First-principles data

formula & symmetry & case & functional & remark & result \\
\hline
HfZrO$_4$ & Pc & nitrogen–gallium complex ($\mathrm{N_{O}}$–$\mathrm{Ga_{Hf}}$), polar orthorhombic phase, Hf and Zr in alternate (001) planes, charge -1, spin 1/2, on the O site with 2 Hf and 1 Zr at a mean 2.11 Å, about C1 symmetry, nucleus: O with 1 Hf at 2.03 Å and 2 Zr at 2.03 to 2.13 Å, 2.91 Å from the atom with the most spin & PBEsol on HSE06 geometries & this charge is never the stable one & ¹⁷O isotropic hyperfine coupling constant -5.33 MHz; anisotropic ¹⁷O hyperfine coupling constant b (A∥ = a + 2b) -3.23 MHz; C$_Q$(¹⁷O) -1.03 MHz; spin density integrated over the atom's Voronoi cell 0.020 electrons \\
alpha-quartz GeO2 & P3121 & F on O's site next to a vacancy of O, charge 0, spin 1/2, about C1 symmetry, nucleus: O with 2 Ge at 1.73 to 1.78 Å, 1.78 Å from the atom with the most spin, the lower in isotropic coupling's size of 2 such & DD-PBE0 on HSE06 geometries & this charge is never the stable one & ¹⁷O isotropic hyperfine coupling constant -28.6 MHz; anisotropic ¹⁷O hyperfine coupling constant b (A∥ = a + 2b) -8.06 MHz; C$_Q$(¹⁷O) -7.45 MHz; spin density integrated over the atom's Voronoi cell 0.044 electrons \\
hafnon (HfSiO$_4$) & - & hydrogen–boron complex ($\mathrm{H_{i}}$–$\mathrm{B_{Si}}$), charge +1, spin 1/2, about C1 symmetry, nucleus: O with 1 B at 1.55 Å and 2 Hf at 2.33 to 2.46 Å, with the most spin & DD-PBE0 on HSE06 geometries & - & ¹⁷O isotropic hyperfine coupling constant -57.2 MHz; anisotropic ¹⁷O hyperfine coupling constant b (A∥ = a + 2b) -129 MHz; C$_Q$(¹⁷O) -13.4 MHz; spin density integrated over the atom's Voronoi cell 0.857 electrons \\
low quartz (SiO$_2$) & - & copper–tin complex ($\mathrm{Cu_{i}}$–$\mathrm{Sn_{Si}}$), charge +2, spin 1/2, about C1 symmetry, nucleus: O with 1 Si at 1.67 Å, 1 Cu at 1.87 Å and 1 Sn at 2.00 Å, 1.87 Å from the atom with the most spin & DD-PBE0 on HSE06 geometries & - & ¹⁷O isotropic hyperfine coupling constant -32.9 MHz; anisotropic ¹⁷O hyperfine coupling constant b (A∥ = a + 2b) -8.65 MHz; C$_Q$(¹⁷O) 5.34 MHz; spin density integrated over the atom's Voronoi cell 0.042 electrons \\
monoclinic HfO2 & P21/c & Sr on Hf's site next to interstitial Cu, charge 0, spin 1/2, about C1 symmetry, nucleus: O with 1 Cu at 1.93 Å and 3 Hf at 2.12 to 2.21 Å, 1.93 Å from the atom with the most spin & HSE06 & - & ¹⁷O isotropic hyperfine coupling constant -40.9 MHz; anisotropic ¹⁷O hyperfine coupling constant b (A∥ = a + 2b) -16.4 MHz; spin density integrated over the atom's Voronoi cell 0.090 electrons; s-orbital spin population in the atom's PAW sphere 0.005 electrons; spin-up minus spin-down p occupation in the atom's PAW sphere 0.077 electrons \\
m-ZrO$_2$ & - & nitrogen–hafnium complex ($\mathrm{N_{O}}$–$\mathrm{Hf_{Zr}}$), charge 0, spin 1/2, on the O site with 3 Zr at a mean 2.09 Å, about C1 symmetry, nucleus: O with 3 Zr at 2.17 to 2.27 Å and 1 Hf at 2.24 Å, 2.96 Å from the atom with the most spin & r²SCAN on HSE06 geometries & this charge is never the stable one; in a test radical the isotropic part was over 25% off the all-electron value & ¹⁷O isotropic hyperfine coupling constant -5.86 MHz; anisotropic ¹⁷O hyperfine coupling constant b (A∥ = a + 2b) -2.70 MHz \\
β-Ga2O3 & C2/m & Fe on Ga's site next to Li on Ga's site, charge -1, spin 2, on the Ga site with 4 O at a mean 1.84 Å and the Ga site with 6 O at a mean 2.00 Å, about C1 symmetry, nucleus: O with 3 Ga at 1.88 to 2.09 Å and 1 Fe at 2.01 Å, 2.01 Å from the atom with the most spin & PBEsol on HSE06 geometries & - & ¹⁷O isotropic hyperfine coupling constant -9.45 MHz; anisotropic ¹⁷O hyperfine coupling constant b (A∥ = a + 2b) -2.15 MHz; C$_Q$(¹⁷O) -2.11 MHz; spin density integrated over the atom's Voronoi cell 0.057 electrons \\
rutile TiO$_2$ & - & titanium-site manganese ($\mathrm{Mn_{Ti}}$), charge +1, spin 2, about C1 symmetry, nucleus: O with 1 Mn at 1.86 Å and 2 Ti at 1.95 to 1.96 Å, 1.86 Å from the atom with the most spin & HSE06 & a lower, rearranged state exists & ¹⁷O isotropic hyperfine coupling constant 3.29 MHz; anisotropic ¹⁷O hyperfine coupling constant b (A∥ = a + 2b) 2.27 MHz; C$_Q$(¹⁷O) -4.51 MHz; electric field gradient asymmetry parameter 0.50; spin density integrated over the atom's Voronoi cell 0.000 electrons; s-orbital spin population in the atom's PAW sphere -0.002 electrons \\
alpha-Al$_2$O$_3$ & R$\bar{3}$c & aluminum-site niobium ($\mathrm{Nb_{Al}}$), charge -1, spin 3/2, about C3 symmetry, nucleus: O with 3 Al at 1.79 to 1.93 Å and 1 Nb at 2.11 Å, 2.11 Å from the atom with the most spin, mean of 3 alike & PBEsol on HSE06 geometries & - & ¹⁷O isotropic hyperfine coupling constant 0.61 MHz; anisotropic ¹⁷O hyperfine coupling constant b (A∥ = a + 2b) 1.81 MHz; C$_Q$(¹⁷O) 2.01 MHz; spin density integrated over the atom's Voronoi cell 0.125 electrons \\
B1 MgO & - & titanium–fluorine complex ($\mathrm{Ti_{Mg}}$–$\mathrm{F_{O}}$), charge +1, spin 1, about C4v symmetry, nucleus: O with 6 Mg at 2.09 to 2.11 Å, 4.69 Å from the atom with the most spin, mean of 4 alike & HSE06 & - & ¹⁷O isotropic hyperfine coupling constant -0.26 MHz; anisotropic ¹⁷O hyperfine coupling constant b (A∥ = a + 2b) -0.12 MHz; C$_Q$(¹⁷O) 0.12 MHz; spin density integrated over the atom's Voronoi cell 0.001 electrons \\
zircon (ZrSiO$_4$) & - & hydrogen–fluorine complex ($\mathrm{H_{i}}$–$\mathrm{F_{O}}$), charge +1, spin 1/2, about C1 symmetry, nucleus: O with 1 Si at 1.61 Å and 2 Zr at 2.21 to 2.23 Å, 2.21 Å from the atom with the most spin & HSE06 & this charge is never the stable one & ¹⁷O isotropic hyperfine coupling constant 2.68 MHz; anisotropic ¹⁷O hyperfine coupling constant b (A∥ = a + 2b) -1.99 MHz; spin density integrated over the atom's Voronoi cell 0.039 electrons; spin-up minus spin-down p occupation in the atom's PAW sphere 0.003 electrons \\
hexagonal La$_2$O$_3$ & - & lanthanum-site antimony ($\mathrm{Sb_{La}}$), charge -1, spin 1/2, about Cs symmetry, nucleus: O with 3 La at 2.28 to 2.33 Å, 3.02 Å from the atom with the most spin & DD-PBE0 on HSE06 geometries & this charge is never the stable one & ¹⁷O isotropic hyperfine coupling constant -15.2 MHz; anisotropic ¹⁷O hyperfine coupling constant b (A∥ = a + 2b) -2.69 MHz; spin density integrated over the atom's Voronoi cell 0.027 electrons \\
cubic Y2O3 & Ia-3 & N on O's site next to a vacancy of Y, charge -1, spin 1/2, on the Y site with 6 O at a mean 2.28 Å, about C1 symmetry, nucleus: O with 4 Y at 2.26 to 2.34 Å, 2.89 Å from the atom with the most spin & DD-PBE0 on HSE06 geometries & this charge is never the stable one & ¹⁷O isotropic hyperfine coupling constant -6.84 MHz; anisotropic ¹⁷O hyperfine coupling constant b (A∥ = a + 2b) -3.57 MHz; C$_Q$(¹⁷O) -0.97 MHz; spin density integrated over the atom's Voronoi cell 0.022 electrons \\
cubic In$_2$O$_3$ & - & oxygen–zirconium complex ($\mathrm{O_{i}}$–$\mathrm{Zr_{In}}$), charge 0, spin 1/2, on the In site with 6 O at a mean 2.19 Å, about C1 symmetry, nucleus: O with 1 Zr at 2.08 Å, 1 O at 2.09 Å and 2 In at 2.09 to 2.19 Å, 2.09 Å from the atom with the most spin & DD-PBE0 on HSE06 geometries & this charge is never the stable one & ¹⁷O isotropic hyperfine coupling constant -75.8 MHz; anisotropic ¹⁷O hyperfine coupling constant b (A∥ = a + 2b) -65.2 MHz; C$_Q$(¹⁷O) -3.91 MHz; spin density integrated over the atom's Voronoi cell 0.394 electrons \\